Calculated properties

S5 Se1 Sn3 (#8); HSE06@PBE (remark: doubtful: the k-points may have missed a band edge, or a crossing of bands); computed band-gap energy 1.74 eV
Nb2 Si4 Ti1 V1 (#25), +1.2% uniaxial strain along [100]; DFT-PBEsol; mean atomic volume 14.7 Å³/atom
Ge1 Hf1 O6 Zn2 (#146); GW (G0W0@PBE); computed band-gap energy 4.80 eV
O4 Si1 Sn1 (#3); DFT-PBE; hole effective mass (harmonic mean over directions) 4.445 m₀
Hf1 Mg2 O6 Ti1 (#146); LAK (remark: doubtful); effective mass of electrons 5.85 m₀
S5 Se3 W4 (#6), +1% biaxial strain in the (001) plane; GFN1-xTB (tight binding); hole effective mass (harmonic mean over directions) 0.703 m₀; energy relative to the unstrained structure 2.462 meV atom⁻¹; average in-plane stress (tensile positive) 2.185 GPa
Ge1 Nb1 Si1 Ti1 (#47), +2% uniaxial strain along [001]; DFT-PBE; computed band-gap energy 0.00 eV
Ge5 Si3 (#156); DFT-PBE (remark: doubtful); effective mass of electrons 0.11 m₀
Co2 Fe3 Pd1 (#123); PET-OMat-S (machine-learned potential) (remark: without LO-TO splitting); ω_max(Γ) 260 1/cm
hcp Sc (#194), +1.5% biaxial strain in the (10-10) plane; rVV10; N(E) within ~0.2 eV of EF 2.118 states/eV per atom; average Fermi velocity 2.195 10⁵ m/s
CdZn3SeTe3 (P3m1), at 3 GPa; DFT-PBEsol; mean atomic volume 26.4 Å³/atom
Mo2 S3 Se1, nanosheet, +1.6% biaxial strain in its plane; DFT-PBE; effective mass of electrons 0.43 m₀
Sr2OF2 (Cmmm); DFT-PBEsol; mean atomic volume 16.7 Å³/atom
Ga1 O3 Sc1 (#12); DFT-PBE; effective mass of electrons 1.15 m₀
In4 S1 Se1 Te2 (#156), -1.5% biaxial strain in the (0001) plane; DFT-r2SCAN; effective mass of electrons 0.11 m₀
Ge1 Ru4 Si3 (#146); revTPSS (remark: doubtful: it includes the strain energy of another functional's geometry); formation energy from the elements -0.65 eV per atom
O4 Sn1 Zn2 (#227), on the lattice of Cd2SnO4; DFT-r2SCAN; single-crystal elastic constant C11 36.72 GPa; single-crystal elastic constant C12 78.36 GPa; single-crystal elastic constant C44 72.57 GPa
C8 Hf1 Si7 (#156); DFT-HSE06; computed lowest direct bandgap 2.064 eV
Cd1 Ir1 Li2 (#216), on the lattice of Li2IrGa; DFT-PBEsol; N(E) within ~0.2 eV of EF 0.284 states/eV per atom; average Fermi velocity 6.317 10⁵ m/s
Nb1 O6 Ti2 (#21); MACE-MPA-0 (machine-learned potential); lowest optical-branch frequency at the BZ center (negative for an imaginary mode) 22.63 1/cm
Si1 Ti1 (#65), +0.75% biaxial strain in the (001) plane; DFT-r2SCAN; lowest optical-branch frequency at the BZ center (negative for an imaginary mode) 145.3 1/cm
Ca1 I1 N1 Na2 (#123), +3% uniaxial strain along [100]; DFT-PBE; energy relative to the unstrained structure 2.621 meV atom⁻¹; applied uniaxial stress (σ > 0 for tension) 1.162 GPa
Cu7 In1 O4 (#12); DFT-r2SCAN; effective mass of electrons 0.24 m₀
Al7P3Sb4 (Imm2); PET-OMat-S (machine-learned potential); formation energy from the elements -0.29 eV per atom